First-principles data

PBEsol gives Ti₂Mo₃Si₄ (P2₁/c, no. 14) (remark: without LO-TO splitting) a highest optical phonon frequency at Γ of 476 cm⁻¹.
PET-OMAD-S (machine-learned potential) gives In₃Ga₂P₅ (I4̄m2, no. 119) (remark: without LO-TO splitting) a highest optical phonon frequency at Γ of 349 cm⁻¹.
PBEsol gives Ru₂Ir₂Co (R3m, no. 160) (remark: without LO-TO splitting) a highest optical phonon frequency at Γ of 266 cm⁻¹.
PBEsol gives Cd₃Hg₂SeTe₄ (Imm2, no. 44) (remark: without LO-TO splitting) a highest optical phonon frequency at Γ of 167 cm⁻¹.
PET-OMAD-S (machine-learned potential) gives BaMgPt₂Al (I4̄m2, no. 119) (remark: without LO-TO splitting) a highest optical phonon frequency at Γ of 290 cm⁻¹.
rVV10 gives AgBrCl (Cm) (remark: without LO-TO splitting) a highest optical phonon frequency at Γ of 221 cm⁻¹.
PET-OMAD-S (machine-learned potential) gives Pd₂Au₂Ag₃ (C2/m, no. 12) (remark: without LO-TO splitting) a highest optical phonon frequency at Γ of 179 cm⁻¹.
PET-OMat-S (machine-learned potential) gives Fe₃Ir₈ (C2/m, no. 12) (remark: without LO-TO splitting) a highest optical phonon frequency at Γ of 229 cm⁻¹.